With r2SCAN+D3(BJ)-ATM, we obtain for orthorhombic MgZrTiO$_{5}$ (space group Cmc2$_{1}$, #36) an effective mass of electrons of 2.47 m_e.

Calculations on CsSiO6I (space group P312) with PBEsol+D3 yield an effective mass of electrons of 0.64 m_e.